First-principles data

At the DFT-r2SCAN level, CsLiHfF6 (P312) shows a density of 4.31 g/cm³ and a cohesive energy of 5.23 eV/atom.